Q: What does r2SCAN+rVV10 give for the GeSiN₂O(010) surface [Cm] (9.0 Å thick film)?
A: The specific surface energy is 2.20 J m⁻².

Task: estimate the DFT (PBEsol) result for the (0001) surface of ilmenite CdSnO3 [R-3] (10.0 Å film).
Answer: specific surface energy 0.58 J m⁻²

Q: What does SevenNet-0 (machine-learned potential) give for the NiPdSi₄(112̄0) surface [R3̄m] (7.9 Å thick film)?
A: The specific surface energy is 0.70 J m⁻².

Task: estimate the DFT (PBE) result for the (11-20) surface of GaAlNP [P3m1] (3.5 Å film) (remark: doubtful: it includes the strain energy of another functional's geometry).
Answer: specific surface energy 0.36 J m⁻²

Task: estimate the EAM (force field) result for the Al₂CuAg(112̄0) surface [P6̄m2] (8.5 Å thick film).
Answer: specific surface energy 1.25 J m⁻²

Q: What does DFT (PBE) give for the MgGaAlO₄(112̄0) surface [R3m] (4.8 Å thick film)?
A: The specific surface energy is 0.75 J m⁻².

Q: What does PW91 give for the (010) surface of W2Co2BP [Pmn21] (11.7 Å film) (remark: doubtful: it includes the strain energy of another functional's geometry)?
A: The specific surface energy is 2.51 J m⁻².

Task: estimate the DFT-LDA result for the α-quartz GeO₂(0001) surface (9.4 Å thick film).
Answer: specific surface energy 1.12 J m⁻²

Task: estimate the DFT-LDA result for the PbSc₂(101̄0) surface [P6₃/mmc] (13.3 Å thick film) (remark: doubtful: it includes the strain energy of another functional's geometry).
Answer: specific surface energy 1.33 J m⁻²

Task: estimate the PET-OMAD-S (machine-learned potential) result for the (001) surface of Ta2NbC3 [I4/mmm] (13.5 Å film).
Answer: specific surface energy 1.55 J m⁻²

Task: estimate the SevenNet-0+D3(BJ) (machine-learned potential) result for the rutile TiO₂(110) surface [P4₂/mnm] (9.7 Å thick film).
Answer: specific surface energy 1.06 J m⁻²
Experiment gives TiO2 (rutile, P42/mnm) a mean surface energy of 2.2 J/m² (surface enthalpy).

Task: estimate the r2SCAN meta-GGA result for the TiGeSi(110) surface [Fdd2] (10.6 Å thick film).
Answer: specific surface energy 1.67 J m⁻²

Task: estimate the PET-OMat-S (machine-learned potential) result for the (11-20) surface of In2AlAs3 [P3m1] (4.2 Å film).
Answer: specific surface energy 0.41 J m⁻²

Q: What does PBE+D3(BJ) give for the CaGeSi(112̄0) surface [R3m] (3.9 Å thick film) (remark: doubtful: it includes the strain energy of another functional's geometry)?
A: The specific surface energy is 0.99 J m⁻².

Q: What does MACE-MPA-0 (machine-learned potential) give for the AgPS₃(110) surface [C2/m] (22.6 Å thick film)?
A: The specific surface energy is 0.04 J m⁻².

Task: estimate the MACE-MPA-0 (machine-learned potential) result for the B3 AlAs(110) surface (10.0 Å thick film).
Answer: specific surface energy 0.66 J m⁻²

Task: estimate the DFT (PBEsol) result for the TiHfO₄(010) surface [P2₁/m] (7.7 Å thick film).
Answer: specific surface energy 0.56 J m⁻²

Q: What does r2SCAN meta-GGA give for the (10-11) surface of Co6MoSi6 [P6/mmm] (11.0 Å film) (remark: doubtful: it includes the strain energy of another functional's geometry)?
A: The specific surface energy is 2.31 J m⁻².

Task: estimate the DFT (PBEsol) result for the CdMgSe₂(112̄0) surface [P3m1] (8.5 Å thick film).
Answer: specific surface energy 0.38 J m⁻²

Q: What does r2SCAN meta-GGA give for the KSbS₂(001) surface [C2/c] (11.9 Å thick film) (remark: doubtful: it includes the strain energy of another functional's geometry)?
A: The specific surface energy is 0.16 J m⁻².

Q: What does r2SCAN meta-GGA give for the Al₂Ga₃As₅(112̄0) surface [R3m] (4.0 Å thick film) (remark: doubtful: it includes the strain energy of another functional's geometry)?
A: The specific surface energy is 0.61 J m⁻².

Task: estimate the DFT-LDA result for the NiPdGeSi(001) surface [P2₁/m] (18.0 Å thick film) (remark: doubtful: it includes the strain energy of another functional's geometry).
Answer: specific surface energy 1.56 J m⁻²

Q: What does r2SCAN+SOC give for the (010) surface of ZrNb2 [Fmmm] (14.8 Å film) (remark: doubtful: it includes the strain energy of another functional's geometry)?
A: The specific surface energy is 1.85 J m⁻².

Q: What does DFT (PBE) give for the AlTi(110) surface [Pmmm] (9.5 Å thick film) (remark: doubtful: it includes the strain energy of another functional's geometry)?
A: The specific surface energy is 1.42 J m⁻².

Q: What does DFT (PBEsol) give for the (001) surface of CaBi2 [Cmcm] (4.5 Å film)?
A: The specific surface energy is 0.58 J m⁻².

Task: estimate the PBE+rVV10L result for the ZrHfO₄(010) surface [Pc] (5.0 Å thick film) (remark: doubtful: it includes the strain energy of another functional's geometry).
Answer: specific surface energy 1.81 J m⁻²

Task: estimate the DFT (PBEsol) result for the TiSe(101̄0) surface [P6₃/mmc] (8.7 Å thick film).
Answer: specific surface energy 1.09 J m⁻²

Task: estimate the PET-MAD-S 1.6 (machine-learned potential) result for the Au₂RbK(110) surface [Fm3̄m] (11.6 Å thick film).
Answer: specific surface energy 0.23 J m⁻²

Task: estimate the DFT (PBE) result for the Ga₃In₂As₅(100) surface [I4̄m2] (8.2 Å thick film) (remark: doubtful: it includes the strain energy of another functional's geometry).
Answer: specific surface energy 0.52 J m⁻²

Task: estimate the PBEsol+D3(BJ) result for the hexagonal GaN(101̄0) surface (5.5 Å thick film) (remark: doubtful: it includes the strain energy of another functional's geometry).
Answer: specific surface energy 2.24 J m⁻²

Task: estimate the PET-OMat-S (machine-learned potential) result for the Cu₅Ir(100) surface [C2/m] (18.8 Å thick film).
Answer: specific surface energy 1.62 J m⁻²

Task: estimate the PET-OMat-S (machine-learned potential) result for the Fe₂EuAs₂(101) surface [I4/mmm] (11.0 Å thick film).
Answer: specific surface energy 1.10 J m⁻²